Calculated properties

We ran CHGNet 0.3.0+D3(BJ) (machine-learned potential) on Cd4ZnTe5 (Imm2, no. 44) (-3% biaxial strain parallel to (001)) and found that its volume is 33.1 Å³ per atom.
We ran rSCAN on Cu2InAlO4 (P-3m1) and found that its volume is 11.8 Å³ per atom.
We ran PET-OMAD-S (machine-learned potential) on W3Mo (C2/m, no. 12) (chemically ordered, Immm) and found that its volume is 15.6 Å³ per atom.
When Cu3Co3O8 (R-3m, no. 166) is calculated with SevenNet-0 (machine-learned potential), the volume is 10.2 Å³ per atom.
We ran PBEsol on WSnS4 (Cmmm, no. 65) and found that its volume is 20.9 Å³ per atom.
We ran MACE-MPA-0+D3(BJ) (machine-learned potential) on CuAsBr4 (C2/m, no. 12) and found that its volume is 26.5 Å³ per atom.
We ran PBEsol on Ca6SnGeO2 (P4/mmm, no. 123) (-1.2% biaxial strain parallel to (001)) and found that its volume is 20.7 Å³ per atom.
When ScNbNi2 (Pm, no. 6) is calculated with PET-OMat-S (machine-learned potential), the volume is 15.4 Å³ per atom.